Simulation summary

* BaSbO3 (space group C2/m, No. 12): SevenNet-l3i5 (machine-learned potential) (remark: doubtful: the cell is unstable against strain in DFT) G_Hill 38.68 GPa, isotropic Young's modulus in the Voigt–Reuss–Hill (VRH) scheme 104.5 GPa, νH 0.351, aggregate compressional wave velocity VP 5.106 km s⁻¹, vt (polycrystal) 2.446 km s⁻¹, elastic Debye temperature θD 326.5 K
* ZrCo3 (space group Pm-3m, No. 221): EAM (force field) G_Hill 65.43 GPa, isotropic Young's modulus in the Voigt–Reuss–Hill (VRH) scheme 173.9 GPa, elastic constant C11 221.0 GPa, elastic constant C12 143.8 GPa, elastic constant C44 93.13 GPa, νH 0.329
* HgB2C8N8 (space group P-3m1, No. 164), lattice fixed to that of ZnB2C8N8: rev-vdW-DF2 G_Hill 5.18 GPa, isotropic Young's modulus in the Voigt–Reuss–Hill (VRH) scheme 14.67 GPa, elastic constant C11 33.90 GPa, elastic constant C12 24.72 GPa, elastic constant C13 25.15 GPa
* LaAg7O12 (space group Im-3): MACE-MPA-0 (machine-learned potential) G_Hill 34.03 GPa, isotropic Young's modulus in the Voigt–Reuss–Hill (VRH) scheme 93.70 GPa, elastic constant C11 168.2 GPa, elastic constant C12 106.0 GPa, elastic constant C44 36.12 GPa, νH 0.377
* ErZrCo2 (space group P4/mmm, No. 123): MACE-MPA-0 (machine-learned potential) G_Hill 44.61 GPa, isotropic Young's modulus in the Voigt–Reuss–Hill (VRH) scheme 117.7 GPa, elastic constant C11 184.4 GPa, elastic constant C12 71.61 GPa, elastic constant C13 70.80 GPa, elastic constant C33 180.8 GPa
* RuF2Br2 (space group Cmmm): r2SCAN+rVV10 (remark: not the ground state) G_Hill 15.14 GPa, isotropic Young's modulus in the Voigt–Reuss–Hill (VRH) scheme 37.62 GPa, highest spin magnetic moment among all atomic sites 1.559 μB, νH 0.242
* Au2In2S3Te (space group C2, No. 5): r2SCAN meta-GGA G_Hill 12.40 GPa, isotropic Young's modulus in the Voigt–Reuss–Hill (VRH) scheme 31.50 GPa, νH 0.270, aggregate compressional wave velocity VP 2.450 km s⁻¹, vt (polycrystal) 1.376 km s⁻¹
* LiAg2BiSe4 (space group I-4, No. 82): PET-MAD-S 1.6 (machine-learned potential) G_Hill 6.66 GPa, isotropic Young's modulus in the Voigt–Reuss–Hill (VRH) scheme 18.79 GPa, elastic constant C11 40.69 GPa, elastic constant C12 37.33 GPa, elastic constant C13 31.37 GPa, elastic constant C33 39.15 GPa
* LiHfRhGe (space group F-43m, No. 216): DFT-LDA G_Hill 75.78 GPa, isotropic Young's modulus in the Voigt–Reuss–Hill (VRH) scheme 197.2 GPa, elastic constant C11 223.3 GPa, elastic constant C12 136.3 GPa, elastic constant C44 109.9 GPa
* Nb2PtCo3 (space group R-3m, No. 166): MACE-MPA-0 (machine-learned potential) G_Hill 78.66 GPa, isotropic Young's modulus in the Voigt–Reuss–Hill (VRH) scheme 211.9 GPa, elastic constant C11 360.0 GPa, elastic constant C12 194.4 GPa, elastic constant C13 169.8 GPa, elastic constant C33 299.4 GPa
* CV2 (space group P-3m1, No. 164): GFN1-xTB (tight binding) G_Hill 64.26 GPa, isotropic Young's modulus in the Voigt–Reuss–Hill (VRH) scheme 165.4 GPa, elastic constant C11 239.4 GPa, elastic constant C12 82.52 GPa, elastic constant C13 75.80 GPa, elastic constant C33 221.8 GPa
* Ta4Co5 (space group I4/mmm, No. 139): PET-OMat-S (machine-learned potential) G_Hill 81.32 GPa, isotropic Young's modulus in the Voigt–Reuss–Hill (VRH) scheme 217.1 GPa, elastic constant C11 298.5 GPa, elastic constant C12 197.6 GPa, elastic constant C13 177.5 GPa, elastic constant C33 276.2 GPa
* ZrTiPt2Pd4 (space group P4/mmm, No. 123): SevenNet-0 (machine-learned potential) G_Hill 54.21 GPa, isotropic Young's modulus in the Voigt–Reuss–Hill (VRH) scheme 148.7 GPa, elastic constant C11 292.3 GPa, elastic constant C12 143.6 GPa, elastic constant C13 155.6 GPa, elastic constant C33 243.9 GPa
* NaHgSe (space group C2/m, No. 12): MACE-MPA-0 (machine-learned potential) (remark: doubtful: it relaxed to a cell whose proportions differ from the given one's by over 8%) G_Hill 3.69 GPa, isotropic Young's modulus in the Voigt–Reuss–Hill (VRH) scheme 9.61 GPa, νH 0.303, aggregate compressional wave velocity VP 1.591 km s⁻¹, vt (polycrystal) 0.845 km s⁻¹, elastic Debye temperature θD 88.15 K
* PdPt4Ni3 (space group I4/mmm, No. 139): MACE-MPA-0 (machine-learned potential) G_Hill 74.51 GPa, isotropic Young's modulus in the Voigt–Reuss–Hill (VRH) scheme 200.4 GPa, elastic constant C11 290.4 GPa, elastic constant C12 191.2 GPa, elastic constant C13 180.3 GPa, elastic constant C33 261.9 GPa
* Co2Sn3 (space group P-3m1, No. 164): SevenNet-0 (machine-learned potential) G_Hill 22.36 GPa, isotropic Young's modulus in the Voigt–Reuss–Hill (VRH) scheme 62.90 GPa, elastic constant C11 141.2 GPa, elastic constant C12 99.64 GPa, elastic constant C13 96.93 GPa, elastic constant C33 141.4 GPa